O vacancy with added H and Cl near the interface of Si4O5N2 on Si(001), 0.3 Å into the a-Si4O5N2 from interface 1 / r²SCAN (remark: one site in one model; its depth differs with its charge; not checked against measurements) / reaction energy for passivation exchanging atoms with gas-phase H2 and Cl2, Fermi level at mid-gap of Si, exothermic negative: -1.74 eV / passivation reaction energy (negative if exothermic) from HCl (Fermi level at mid-gap of Si): -0.77 eV